Crystal; Case; Theory; net upward shift of the molybdenum atom 14.81 fs into the trajectory [Å]; net upward shift of the molybdenum atom 28.15 fs into the trajectory [Å]; net upward shift of the molybdenum atom 47.8 fs into the trajectory [Å]; net upward shift of the molybdenum atom 70.25 fs into the trajectory [Å]; net upward shift of the molybdenum atom 98.32 fs into the trajectory [Å]; net upward shift of the molybdenum atom 137.62 fs into the trajectory [Å]
initially clean Mo(100) with 5.1 N atoms added per nm²; recoil ejection of Mo from the surface, θ = 0° kick along the outward normal to Mo, 7.589 eV, anchored by 9 Mo-Mo and 2 Mo-N bonds, 0.44 Å below the highest atom, 0.79 nm² cell, 0 K, single trajectory; r2SCAN molecular dynamics; 0.56; 1.00; 1.56; 2.05; 2.52; 3.02